DFT results

crystal	system	method	remark	result
methylated amorphous SiO2 with 2.8 Si-CH3/nm² and 1.4 OH/nm² (model of SiOCH)	reaction C3H9Si* + H2 → C3H10Si + H* at a full inhibitor layer of (dimethylamino)trimethylsilane (bound by SiMe3(NMe2) + H* → SiC3H9* + C2H7N; 0.7 per nm²), 1.45 nm² cell, gas at 10 Pa	transition-state theory on optB88-vdW//r2SCAN+rVV10	r2SCAN+rVV10 missed its lab check on layers' densities and losses; one patch of a glass that a learned potential made; the slab may have a lower form	log10 of the site-normalised net rate (s⁻¹) at 150 °C, parallel reactions not considered -28.1; log10 of the site-normalised net rate (s⁻¹) at 250 °C, parallel reactions not considered -22.2; log10 of the site-normalised net rate (s⁻¹) at 350 °C, parallel reactions not considered -18.2; log10 of the site-normalised net rate (s⁻¹) at 450 °C, parallel reactions not considered -15.4
amorphous Si3N4 with 4.3 NH2 and 4.3 NH per nm²	reaction N-H* + BCl3 → N-BCl2* + HCl, 1.16 nm² cell, gas at 10 Pa	transition-state theory on optB88-vdW//r2SCAN+rVV10	r2SCAN+rVV10 missed its lab check on sticking probabilities; includes a surface proton's move; its edge-sharing tetrahedra may be unusually reactive; one patch of a glass that a learned potential made; the adsorbed by-product has given its proton to another atom; the slab has a lower form	log10 of the site-normalised net rate (s⁻¹) at 150 °C, parallel reactions not considered 3.9; log10 of the site-normalised net rate (s⁻¹) at 250 °C, parallel reactions not considered 4.3; log10 of the site-normalised net rate (s⁻¹) at 350 °C, parallel reactions not considered 4.3; log10 of the site-normalised net rate (s⁻¹) at 450 °C, parallel reactions not considered 4.3
clean tungsten (110) surface	reaction Hf(MeCp)2Me(OMe) → Hf(MeCp)2(OMe)* + Me* (Hf(MeCp)2Me(OMe) = methoxo(methyl)bis(methylcyclopentadienyl)hafnium) at a full inhibitor layer of ethanol (bound by EtOH → C2H5O* + ½ H2; 6.7 per nm²), 1.48 nm² cell, gas at 10 Pa	transition-state theory on r2SCAN+rVV10	not checked against measurements; a product has no bond to the surface, and might desorb; an unconfirmed saddle; the inhibitors move aside, over an unknown barrier; with estimated vibrations	log10 of the site-normalised net rate (s⁻¹) at 150 °C, parallel reactions not considered -28.5; log10 of the site-normalised net rate (s⁻¹) at 250 °C, parallel reactions not considered -24.0; log10 of the site-normalised net rate (s⁻¹) at 350 °C, parallel reactions not considered -21.0
0.25 ML O(hcp)/Ru(0001) in the (2×2) phase	reaction H2 → H* + H* (on the surface's metal atoms), 1.01 nm² cell, gas at 10 Pa	transition-state theory on optB88-vdW//r2SCAN+rVV10	r2SCAN+rVV10 missed its lab check on barriers; assumes that the H is carried off	log10 of the site-normalised net rate (s⁻¹) at 150 °C, parallel reactions not considered 5.2; log10 of the site-normalised net rate (s⁻¹) at 250 °C, parallel reactions not considered 5.2; log10 of the site-normalised net rate (s⁻¹) at 350 °C, parallel reactions not considered 5.1; log10 of the site-normalised net rate (s⁻¹) at 450 °C, parallel reactions not considered 4.9
a-HfO2 with an OH site density of 6.7 sites/nm²	reaction C5H13O3Si* + H2O → C5H14O3Si + OH* at a full inhibitor layer of trimethoxy(propyl)silane (bound by Si(nPr)(OMe)3 + H* → SiC5H13O2* + CH4O; 2.5 per nm²), 1.19 nm² cell, gas at 10 Pa	transition-state theory on r2SCAN+rVV10	this method missed its lab check on layers' densities and losses; one patch of a glass that a learned potential made; the loss may only thin the layer	log10 of the site-normalised net rate (s⁻¹) at 150 °C, parallel reactions not considered -1.5; log10 of the site-normalised net rate (s⁻¹) at 250 °C, parallel reactions not considered -1.1; log10 of the site-normalised net rate (s⁻¹) at 350 °C, parallel reactions not considered -0.8; log10 of the site-normalised net rate (s⁻¹) at 450 °C, parallel reactions not considered -0.6
amorphous Al2O3 with 7.2 OH per nm²	reaction [C4H12NSi]* + Mo(C6H6)2 → [C4H12NSi]Mo(C6H6)* + C6H6 at a full inhibitor layer of bis(dimethylamino)dimethylsilane (bound by SiMe2(NMe2)2 + H* → SiC4H12N* + C2H7N; 1.8 per nm²), less one molecule per cell,, 1.11 nm² cell, gas at 10 Pa	transition-state theory on rev-vdW-DF2//r2SCAN+rVV10	not checked against measurements; a structure isn't fully relaxed; an unconfirmed saddle; one patch of a glass that a learned potential made; the slab has a lower form; with estimated vibrations	log10 of the site-normalised net rate (s⁻¹) at 150 °C, parallel reactions not considered -23.6; log10 of the site-normalised net rate (s⁻¹) at 250 °C, parallel reactions not considered -18.9; log10 of the site-normalised net rate (s⁻¹) at 350 °C, parallel reactions not considered -15.7